{"compound": "NiMgAs(101)", "space_group": "#62", "method": "PET-MAD, on a structure that it relaxed and DFT didn't", "ΔE_ads of Cl* (MLFF energy, MLFF-optimised geometry) [eV]": -2.25}
{"compound": "Ti3Mg4C2(0001)", "space_group": "#166", "method": "PET-MAD, on a structure that it relaxed and DFT didn't", "ΔE_ads of Cl* (MLFF energy, MLFF-optimised geometry) [eV]": -2.36, "ΔE_ads of OH (ML potential for both geometry optimisation and energy) [eV]": -2.04, "ΔE_Cl* − ΔE_OH* (ML potential, structure optimized with the same potential) [eV]": -0.32}
{"compound": "CsCl-type BeCo(100)", "method": "PET-MAD, on a structure that it relaxed and DFT didn't", "ΔE_ads of Cl* (MLFF energy, MLFF-optimised geometry) [eV]": -2.15, "ΔE_ads of OH (ML potential for both geometry optimisation and energy) [eV]": -1.09, "ΔE_Cl* − ΔE_OH* (ML potential, structure optimized with the same potential) [eV]": -1.05}
{"compound": "AlMgSi(001)", "space_group": "#62", "method": "PET-MAD, on a structure that it relaxed and DFT didn't", "ΔE_ads of Cl* (MLFF energy, MLFF-optimised geometry) [eV]": -1.82}